Simulation summary

Formula; Symmetry; System; Theory; Remark; Result
Re-substituted β-Ga2O3 (C2/m, Re on Ga sites, Re/(Re+Ga) = 8.33 at.%, 3.2×10²¹ cm⁻³); -; neutral impurity under periodic boundary conditions, site surrounded by 6 O, cell held at the undoped r2SCAN lattice, without spin-orbit coupling; r²SCAN; "not checked against measurements; dopant states pin the Fermi level, so the carrier count is an estimate"; "change in VBM energy due to doping, with the host atom cores as reference -0.110 eV; VBM spectral weight 95 %; VBM weight on Re 0.3 %; minority-spin VBM minus majority-spin VBM 0.045 eV; conduction-band shift ΔEc relative to the undoped crystal, aligned at the host cores 0.156 eV; remaining spectral weight at the bottom of the conduction band 88 %"
Si–O bond cleavage in Si(OH)F2-OH by F⁻ in aqueous solution; -; 3 additional explicit water molecules, 1 M etchant, associative mechanism; DLPNO-CCSD(T)/CBS//B3LYP-D4 plus ωB97M-V/SMD solvation; this method missed its lab check; "ΔG(IM2) relative to isolated reactants (adduct, T = 25 °C) 72.6 kJ mol⁻¹; G_rel of the product complex (25 °C, reference: infinitely separated reactants) 12.3 kJ mol⁻¹"
interstitial H near the interface of Al2O3 on As-terminated GaAs(001); -; 8.8 Å into the GaAs from interface 1, the upper As-terminated (001) face of GaAs against Al2O3, bonded to 1 As + 1 Ga at charge +1, bonded to 1 Ga at charge -1; HSE06; "one site in one model; this method missed its lab check"; isotropic part of the 75As hyperfine tensor at the atom with the largest spin, charge state 0 314.0 MHz
quartz (silicon dioxide); P3221, #154; defect pair of a C-for-Si substitution and interstitial F (C(Si)–F(i)), total magnetic moment 1 μB for q = -2 and 0 μB for q = -3; HISS; "it has rearranged away from the named sites; a lower electronic state was found; the pair isn't bound at some charges; an unsure charge correction; one vibration describes it poorly; such values missed their lab check"; "electron–phonon coupling strength (Huang–Rhys factor) in charge state -2, from the geometry of charge state -3 91; effective phonon energy at charge -2, -2/-3 configuration coordinate 40 meV; electron–phonon coupling strength (Huang–Rhys factor) in charge state -3, from the geometry of charge state -2 76; effective phonon energy at charge -3, -2/-3 configuration coordinate 43 meV"
HZO (HfZrO4); Pc, #7; defect pair of a missing O atom and a missing Zr atom (v(O)–v(Zr)), at an O site coordinated by 1 Hf and 2 Zr (mean distance 2.11 Å), magnetic moment 0 μB in charge state -2 and 1 μB in charge state -3; r²SCAN; "from an extrapolated curve; such barriers missed their lab check, and real ones can be far lower"; nonradiative electron capture barrier in the Marcus approximation, charge state -2 before capture 0.13 eV
acidic In–O hydrolysis (cluster: InF2(H2O)-OIn(OH)2(H2O), model for: In2O3, etchant: aq. H3O⁺); -; 3 additional explicit water molecules, 1 M etchant, hydrolysis; ωB97M-V/SMD//B3LYP-D4; "this method missed its lab check; the metal has fewer neighbors than in many solids, so may react far more easily than its film; the metal may hold too few waters; ωB97M-V's barriers on metals are below measured ones; forms with a further bridge, which can be much lower, were left out"; "effective activation Gibbs energy at 25 °C (maximum rise above the lowest preceding minimum, reactants included) 49.4 kJ mol⁻¹; log10 of the reaction rate per bond in 1/s from the Eyring equation at 25 °C with 1 M etchant 4.1"
cubic Y2O3; Ia-3; Ge on Y's site, on the Y site with 6 O neighbours at a mean 2.28 Å, net spin 0 μB at charge +1 and 1 μB at charge 0; DD-r²SCAN; "one charge is never the lowest (negative U); one vibration describes it poorly; such values missed their lab check"; "electron–phonon coupling strength (Huang–Rhys factor) in charge state +1, from the geometry of charge state 0 39; effective phonon energy at charge +1, +1/0 configuration coordinate 69 meV; effective phonon energy at charge 0, +1/0 configuration coordinate 26 meV"
oxygen-vacancy–nitrogen complex near the interface of amorphous-HfO2-capped monolayer MoS2; -; depth in a-HfO2 = 1.1 Å, relative to interface 1; HSE06+D3(BJ); "one site in one model; the defect moves or rebonds away from this site; this method missed its lab check"; defect level (+3/+1) above the valence band edge of monolayer MoS2 0.62 eV